Calculated properties

Compound  Space group  System  Method  Remark  Result
TaMo10  C2/m  -  v2-sregTM  -  electronic DOS in a window of about ±0.4 eV centered on the Fermi energy 0.587 states/eV per atom
Rh3Se8  R-3  Ni substituting for Rh, 1 in 9  HSE06  -  electronic DOS in a window of about ±0.4 eV centered on the Fermi energy 0.206 states/eV per atom; spin polarization near the Fermi level -7.52 %; total magnetization of the cell 1.94 μ_B; highest spin magnetic moment among all atomic sites 1.419 μ_B
TaNbMo6  P4/mmm  hafnium on the niobium site, sublattice concentration 1/4  PBEsol  -  electronic DOS in a window of about ±0.4 eV centered on the Fermi energy 0.551 states/eV per atom
Ir2RhPt  P4/mmm  neutral platinum-on-iridium antisite defect, 32 atoms per supercell  HSE12s  -  electronic DOS in a window of about ±0.4 eV centered on the Fermi energy 0.991 states/eV per atom
CuGa4Al  I4/mcm  -  PBEsol  -  electronic DOS in a window of about ±0.4 eV centered on the Fermi energy 0.308 states/eV per atom
Sr5Pd2Ag  Fmmm  -  r2SCAN+D3(BJ)-ATM  -  electronic DOS in a window of about ±0.4 eV centered on the Fermi energy 0.580 states/eV per atom
Y4RuPt3  P4/mmm  -  r²SCAN  -  electronic DOS in a window of about ±0.4 eV centered on the Fermi energy 0.423 states/eV per atom
Mo4AlSi3Ge4  Imm2  -  PBEsol  -  electronic DOS in a window of about ±0.4 eV centered on the Fermi energy 0.299 states/eV per atom; mixing energy relative to MoAlGe and MoSiGe in the I4mm structure -18.17 meV/atom
La2Rh4InSn3  P-4m2  neutral vacancy on the rhodium sublattice (site 3 of 3), 30 atoms per supercell  PBEsol  -  electronic DOS in a window of about ±0.4 eV centered on the Fermi energy 0.701 states/eV per atom
D022 NbPd3  -  -  r2SCAN+rVV10  -  electronic DOS in a window of about ±0.4 eV centered on the Fermi energy 0.469 states/eV per atom
Y4PdGa12  Im-3m  neutral gallium-on-yttrium antisite defect, 34 atoms per supercell  r2SCAN+D3(BJ)-ATM  -  electronic DOS in a window of about ±0.4 eV centered on the Fermi energy 0.285 states/eV per atom
Fe3Al  P4/mmm  copper on the iron site (next to 4 Al and 10 Fe), sublattice concentration 1/24  r²SCAN  -  electronic DOS in a window of about ±0.4 eV centered on the Fermi energy 0.555 states/eV per atom; spin polarization near the Fermi level -37.83 %; total magnetization of the cell 57.24 μ_B; highest spin magnetic moment among all atomic sites 2.776 μ_B
CsCl-type VRu  -  copper on the vanadium site, sublattice concentration 1/16  PBEsol  -  electronic DOS in a window of about ±0.4 eV centered on the Fermi energy 1.281 states/eV per atom
Hf6FeNi  C2/m  neutral vacancy on the iron sublattice, 32 atoms per supercell  r2SCAN+rVV10  -  electronic DOS in a window of about ±0.4 eV centered on the Fermi energy 1.023 states/eV per atom
Pt2Pd  I4/mmm  -  SCAN+rVV10  -  electronic DOS in a window of about ±0.4 eV centered on the Fermi energy 1.459 states/eV per atom
Mg2AuAg  P4/mmm  neutral nitrogen interstitial defect, 32 atoms per supercell  HSE06  -  electronic DOS in a window of about ±0.4 eV centered on the Fermi energy 0.253 states/eV per atom
Sc6WSi7  P-1  close pair  PBEsol  doubtful: the average over energy may be far from the value at the Fermi level itself, and can even change the other way  electronic DOS in a window of about ±0.4 eV centered on the Fermi energy 0.485 states/eV per atom
Nb3Sb  Pm-3n  neutral Nb vacancy, 32-atom cell  r²SCAN  doubtful: the average over energy may be far from the value at the Fermi level itself, and can even change the other way  electronic DOS in a window of about ±0.4 eV centered on the Fermi energy 0.630 states/eV per atom
Mg2Rh5GaB2  P4/mbm  tin on the gallium site, sublattice concentration 1/4  PBEsol  -  electronic DOS in a window of about ±0.4 eV centered on the Fermi energy 0.268 states/eV per atom
Ba2IrO4  I4/mmm  Se substituting for O (next to 1 Ir), 1 in 20  PBEsol  -  electronic DOS in a window of about ±0.4 eV centered on the Fermi energy 0.478 states/eV per atom
Cu2GeTe3  Cm  -  optB86b-vdW  -  electronic DOS in a window of about ±0.4 eV centered on the Fermi energy 0.240 states/eV per atom
Hf6RhSn2  P-62m  -  HISS  -  electronic DOS in a window of about ±0.4 eV centered on the Fermi energy 0.553 states/eV per atom
SrAu3Si2  P-1  gallium on the silicon site (6-fold site), sublattice concentration 1/8  PBEsol  -  electronic DOS in a window of about ±0.4 eV centered on the Fermi energy 0.370 states/eV per atom
Nb2VPd9  P4/mmm  neutral boron interstitial defect, 24 atoms per supercell  PBEsol  -  electronic DOS in a window of about ±0.4 eV centered on the Fermi energy 0.987 states/eV per atom; spin polarization near the Fermi level 26.53 %; total magnetization of the cell 5.517 μ_B; highest spin magnetic moment among all atomic sites 1.462 μ_B